Formula & System & Method & Remark & Result \\
\hline
initially bare amorphous HfO$_2$, with O replaced by 2 F at 10.0 per nm² & recoil ejection of HfF from the surface, 18.36 eV recoil along the outward surface normal applied to HfF as a unit, bridging ligands included, 3 Hf-O, 2 Hf-F and 1 F-Hf surface bonds, Hf 3.39 Å beneath the topmost atom, 1.19 nm² supercell, T = 0 K, single MD trajectory & r2SCAN molecular dynamics & may be off, as the trajectory didn't conserve energy well; a learned potential made the glass & change in potential energy ΔU at t = 129.86 fs 9.85 eV; change in potential energy ΔU at t = 157.31 fs 9.99 eV; change in potential energy ΔU at t = 187.69 fs 9.91 eV; change in potential energy ΔU at t = 219.02 fs 10.77 eV; change in potential energy ΔU at t = 255.69 fs 10.09 eV; change in potential energy ΔU at t = 296.16 fs 10.84 eV \\
α-cristobalite SiO2(101) with 4.9 single silanols per nm² & etch step (*O)3Si(NH2) + HF(g) + H2O(g) → (*O)3SiF + H2O(g) + NH3(g) (HF replacing NH2, with H2O as the proton's relay), 1.63 nm² cell & HSE06-D3(BJ)//r2SCAN+rVV10 & not checked against measurements; a proton is already shared or passed in the adsorbed state; other bonds change too & co-adsorption energy of the two reactant molecules (negative if bound) -1.55 eV \\